First-principles data

Task: estimate the B3LYP result for BNbO4 (space group Cmmm, no. 65) (constrained to the BVO4 lattice).
Answer: theoretical band gap Eg 0.99 eV

Q: What does DFT (LDA) give for Fe6GaSb (space group P-6m2, no. 187) (in the ferromagnetic phase)?
A: The theoretical band gap Eg is 0.00 eV.

Task: estimate the DFT (LDA) result for ordered Ta0.5Nb0.5MoC (space group P3m1, no. 156) (P3m1 configuration, 20% heteroatomic pairs).
Answer: theoretical band gap Eg 0.00 eV

Task: estimate the DFT (LDA) result for CoAgCu2Al6 (space group P3m1) (+1.6% uniaxial strain along [0001]).
Answer: theoretical band gap Eg 0.00 eV

Task: estimate the hybrid DFT (HSE06) result for PbMnI4 (space group R-3m, no. 166).
Answer: theoretical band gap Eg 3.14 eV

Q: What does GW (G0W0@PBE) give for BaSrHf2O6 (space group Fm-3m) (-3.6% biaxial strain in the (001) plane)?
A: The theoretical band gap Eg is 5.11 eV.

Q: What does PBE0@PBE give for LiBeAs (space group P4/nmm, no. 129) (+2% [100] uniaxial strain, lateral dimensions fixed)?
A: The theoretical band gap Eg is 2.12 eV.

Q: What does DFT-PBE give for SnSi3 (space group R3m) (+3% uniaxial strain along [0001]) (remark: doubtful: so small a gap may close between the k-points)?
A: The theoretical band gap Eg is 0.02 eV.